Calculated properties

Compound & Case & Method & Remark & ΔBE(Zn 2p) relative to the Zn mean in the defect-free film [eV] \\
\hline
InGaZnO$_{4}$ in a low-density amorphous state at 4.75 g/cm³ & Zn atom (neighbours O at 1.88, 1.96, 1.99 and 2.03 Å; nearest metal Zn at 2.73 Å), defect-free, melt-quenched sample 6 & HSE06 ΔSCF on r2SCAN geometries & not checked against measurements; a learned potential made the glass & -0.29 \\